Calculated properties

P$_{2}$O$_{2}$Se (#139), in the unit cell of P$_{2}$O$_{2}$S; PBEsol; calculated band gap 0.00 eV
K$_{2}$SeBr$_{6}$ (#225); PBE; calculated band gap 1.64 eV
zinc-blende InP (#216), biaxially strained by -3% in the (001) plane; GW (G0W0@PBE); calculated band gap 1.25 eV; vs lab value: unstrained InP (zincblende, F-43m): band gap = 1.42 eV (0 K)
SnO$_{2}$ (#152); PBEsol; calculated band gap 1.84 eV; vs lab value: SnO2 (phase not stated): band gap = 3.5 eV (approximate value, undoped n-type)